DFT results

Within HSE, a (10-10) film of Hf2Ni4ZnIn (about 7 Å thick) is found to have a calculated band gap of 0.00 eV.
A neutral Ni-on-Ti antisite in BaTiNiP2 in I-4m2 (25-atom cell, from the pure elements) was studied in OFR2 (remark: doubtful: it includes the strain energy of another functional's geometry), where its formation energy equals 1.90 eV.